Calculated properties

Y₅Ge (No. 12) / PET-OMat-S (machine-learned potential) (remark: doubtful) / shear modulus (VRH average): 13.33 GPa / aggregate Young's modulus Y (VRH): 35.85 GPa / Voigt-Reuss-Hill Poisson ratio ν_VRH: 0.345 / longitudinal wave speed cL in a polycrystal: 3.455 km/s / polycrystalline transverse sound velocity: 1.681 km/s / θD from the mean sound velocity: 180.3 K